Computed values

| Compound | Symmetry | Functional | Result |
|---|---|---|---|
| cubic C1 Zn1 Zr3 | Pm-3m, no. 221 | DFT-r2SCAN | G 95 GPa; Young modulus 233 GPa |
| monoclinic Ca3 La1 O4 | C2/m, no. 12 | DFT-r2SCAN | density ρ 4.56 g/cm³; decomposition energy (negative if stable) 91 meV atom⁻¹; E_coh per atom 5.78 eV/atom; DOS(E_F) 0.21 per eV per atom |